Computed values

r²SCAN predicts that a sulfur–sulfur defect pair (S_Si–S_Si) in diamond cubic Si (net spin moment: 1 μB for charge +1, 0 μB for charge 0) (remark: depends on the cell's size) has a mass-weighted atomic displacement between the relaxed +1 and 0 charge states of 0.39 amu^½ Å and a max. atomic displacement, +1/0 of 0.02 Å.
HSE06 gives an interstitial hydrogen atom in rhombohedral perovskite AlLaO3 (net spin moment: 1 μB for charge 0, 0 μB for charge -1) (remark: one charge is never the lowest (negative U)) a mass-weighted atomic displacement between the relaxed 0 and -1 charge states of 2.28 amu^½ Å and a max. atomic displacement, 0/-1 of 0.74 Å.